Formula & Space group & Method & DOS near E_F (about ±0.4 eV) [states/eV per atom] \\
\hline
Ag9ZnIn2 & P4/mmm & LDA & 0.290 \\